Computed values

| compound | symmetry | system | method | remark | isotropic ²⁷Al HFCC [MHz] | ²⁷Al anisotropic hyperfine constant b (A∥ = a + 2b) [MHz] |
|---|---|---|---|---|---|---|
| alpha-Al2O3 | R-3c | Mg on Al's site next to Si on Al's site, charge -1, spin 1/2, about C1 symmetry, nucleus: Al with 6 O at 1.83 to 2.01 Å, 3.37 Å from the atom with the most spin | DD-PBE0 on HSE06 geometries | this charge is never the stable one; the isotropic part lacks core polarization | 18.8 | 1.17 |
| wurtzite aluminum nitride | - | vanadium atom occupying an aluminum lattice site, charge 0, spin 1, about C3v symmetry, nucleus: Al with 4 N at 1.88 to 1.90 Å, 3.12 Å from the atom with the most spin, mean of 3 alike | r2SCAN on HSE06 geometries | the isotropic part lacks core polarization | 4.55 | 0.57 |